First-principles data

Ni<sub>4</sub>La<sub>2</sub>Ge<sub>3</sub>Si (P-4m2, #115) | DFT (r2SCAN) | mean Bader basin volume (La) 20.2 Å³ | mean Bader basin volume (Ni) 14.6 Å³ | mean Bader basin volume (Ge) 17.9 Å³ | mean Bader basin volume (Si) 15.9 Å³
Np<sub>3</sub>PbCs<sub>2</sub>S<sub>8</sub> (R3m, #160) | r2SCAN+rVV10 | mean Bader basin volume (Cs) 39.9 Å³ | mean Bader basin volume (Pb) 36.1 Å³ | mean Bader basin volume (Np) 19.5 Å³ | mean Bader basin volume (S) 34.1 Å³
VAlGd<sub>3</sub>S<sub>7</sub> (P6<sub>3</sub>, #173) | DFT (r2SCAN) | mean Bader basin volume (Gd) 16.6 Å³ | mean Bader basin volume (Al) 4.9 Å³ | mean Bader basin volume (V) 10.5 Å³ | mean Bader basin volume (S) 26.6 Å³
UFeAs2 (P4/nmm) | DFT (r2SCAN) | mean Bader basin volume (U) 20.1 Å³ | mean Bader basin volume (Fe) 12.6 Å³ | mean Bader basin volume (As) 21.3 Å³
SnHgBaS<sub>4</sub> (Pnn2, #34) | r2SCAN+rVV10 | mean Bader basin volume (Ba) 27.0 Å³ | mean Bader basin volume (Hg) 24.9 Å³ | mean Bader basin volume (Sn) 17.6 Å³ | mean Bader basin volume (S) 30.8 Å³
Dy4FeGa12 (#229) | DFT (r2SCAN) | mean Bader basin volume (Dy) 16.5 Å³ | mean Bader basin volume (Fe) 14.7 Å³ | mean Bader basin volume (Ga) 19.1 Å³
C<sub>7</sub>H<sub>4</sub>NO<sub>4</sub>Rh (P2<sub>1</sub>/c, #14) | r2SCAN+rVV10 | mean Bader basin volume (N) 9.3 Å³ | mean Bader basin volume (H) 5.9 Å³ | mean Bader basin volume (Rh) 17.8 Å³ | mean Bader basin volume (C) 9.9 Å³ | mean Bader basin volume (O) 16.8 Å³
Fe<sub>2</sub>Sc<sub>2</sub>B<sub>2</sub>C (C2/m, #12) | DFT (r2SCAN) | mean Bader basin volume (Sc) 10.1 Å³ | mean Bader basin volume (Fe) 11.4 Å³ | mean Bader basin volume (B) 12.7 Å³ | mean Bader basin volume (C) 11.9 Å³
VScNaBr<sub>6</sub> (P-31c, #163) | r2SCAN+U+rVV10 | mean Bader basin volume (Na) 9.6 Å³ | mean Bader basin volume (Sc) 10.3 Å³ | mean Bader basin volume (V) 12.2 Å³ | mean Bader basin volume (Br) 36.4 Å³
V<sub>2</sub>MnBr<sub>6</sub> (C2/m, #12) | r2SCAN+U+rVV10 | mean Bader basin volume (Mn) 12.0 Å³ | mean Bader basin volume (V) 12.1 Å³ | mean Bader basin volume (Br) 33.0 Å³
RuCo<sub>3</sub>S<sub>8</sub> (R-3, #148) | DFT (r2SCAN) | mean Bader basin volume (Co) 9.9 Å³ | mean Bader basin volume (Ru) 13.5 Å³ | mean Bader basin volume (S) 16.1 Å³
BaCoSi2 (Pmmn) | DFT (r2SCAN) | mean Bader basin volume (Ba) 27.6 Å³ | mean Bader basin volume (Co) 16.8 Å³ | mean Bader basin volume (Si) 18.2 Å³